Simulation summary

Compound, Space group, Functional, Frequency of the lowest Γ-point optical mode (negative values denote imaginary frequencies) [1/cm]
orthorhombic Cu2Al, "Cmmm, #65", PET-OMAD-S (machine-learned potential), 108.3